compound  space group  system  expt.  method  remark  result
V2WMoTe8  P3m1  -  -  r2SCAN0  -  theoretical largest energy gap near the Fermi level 0.868 eV; theoretical energy of the lowest unoccupied state relative to the highest occupied state 0.868 eV; largest atomic spin magnetic moment 1.681 μ_B
ilmenite-type NiO₃Ti  -  Si on the Ni site (SiNi), 1-in-8 replacement  -  DFT-HSE06  not the ground state  theoretical largest energy gap near the Fermi level 3.116 eV; theoretical energy of the lowest unoccupied state relative to the highest occupied state 0.000 eV; total spin magnetic moment of the cell 12 μ_B; largest atomic spin magnetic moment 1.687 μ_B
chalcopyrite CuGaSe2  I-42d  -  band gap 1.63 eV (chalcopyrite, 298 K)  vdW-DF-C09  -  theoretical largest energy gap near the Fermi level 0.285 eV; theoretical energy of the lowest unoccupied state relative to the highest occupied state 0.285 eV
CaTi2O4-type Al₂MgO₄  -  Na on the Mg site (NaMg), 1-in-6 replacement  -  DFT-HSE06  -  theoretical largest energy gap near the Fermi level 5.652 eV; theoretical energy of the lowest unoccupied state relative to the highest occupied state 0.470 eV; total spin magnetic moment of the cell 1 μ_B; largest atomic spin magnetic moment 0.320 μ_B
cubic Ag₄O₄STe  P2₁3  -  -  DFT-HSE06  -  theoretical largest energy gap near the Fermi level 1.806 eV; theoretical energy of the lowest unoccupied state relative to the highest occupied state 1.806 eV
monoclinic AlAs₄Ga₆P₃  Cm  Cd on the Ga site (CdGa) (site 3 of 6), 1-in-18 replacement  -  SCAN+rVV10  doubtful  theoretical largest energy gap near the Fermi level 0.685 eV
monoclinic Cl₂PtTe  P2₁/m  Br on the Cl site (BrCl) (1-fold site), 1-in-16 replacement  -  DD-RSH-CAM  -  theoretical largest energy gap near the Fermi level 2.323 eV; theoretical energy of the lowest unoccupied state relative to the highest occupied state 2.323 eV
stannite-type Cu₂GeSe₄Zn  -  Nb on the Cu site (NbCu), 1-in-8 replacement  undoped Cu2GeSe4Zn (tetragonal): band gap 1.63 eV  DFT-HSE06  -  theoretical largest energy gap near the Fermi level 0.331 eV; theoretical energy of the lowest unoccupied state relative to the highest occupied state 0.000 eV
thoreaulite (O₆SnTa₂)  -  -  -  RS-DDH  -  theoretical largest energy gap near the Fermi level 3.393 eV; theoretical energy of the lowest unoccupied state relative to the highest occupied state 3.393 eV
orthorhombic ordered Rb₀.₅Li₀.₅Br  Immm  neutral Li vacancy (VLi), supercell size: 40 atoms  -  RS-DDH  -  theoretical largest energy gap near the Fermi level 3.987 eV; theoretical energy of the lowest unoccupied state relative to the highest occupied state 3.140 eV; total spin magnetic moment of the cell 1 μ_B; largest atomic spin magnetic moment 0.364 μ_B
CsCoC4O4  I-4  -  -  evGW@r2SCAN  -  theoretical largest energy gap near the Fermi level 7.137 eV; theoretical energy of the lowest unoccupied state relative to the highest occupied state 7.137 eV
monoclinic ordered K₀.₄Li₀.₆I  C2/m  Mg on the Li site (MgLi) (4-fold site), 1-in-9 replacement  -  B1WC  -  theoretical largest energy gap near the Fermi level 3.015 eV; theoretical energy of the lowest unoccupied state relative to the highest occupied state 1.258 eV; total spin magnetic moment of the cell 1 μ_B; largest atomic spin magnetic moment 0.146 μ_B
hexagonal Ca₃O₅Si  P6₃mc  -  -  MN12-SX  -  theoretical largest energy gap near the Fermi level 3.910 eV; theoretical energy of the lowest unoccupied state relative to the highest occupied state 3.910 eV
Sc3GaN4  C2/m  Si substituting for Ga, 1 in 4  -  DFT-HSE06  -  theoretical largest energy gap near the Fermi level 1.533 eV; theoretical energy of the lowest unoccupied state relative to the highest occupied state 0.000 eV
Y3Sc4N7  Immm  neutral Y vacancy (site 2 of 2), 28-atom cell  -  rSCAN  doubtful: the moment doesn't fit the electron count, so bands are partly filled on this k-mesh  theoretical largest energy gap near the Fermi level 0.636 eV; theoretical energy of the lowest unoccupied state relative to the highest occupied state 0.000 eV
monoclinic AgCNO  P2₁/m  P on the O site (PO), 1-in-8 replacement  -  DSH  doubtful  theoretical largest energy gap near the Fermi level 1.535 eV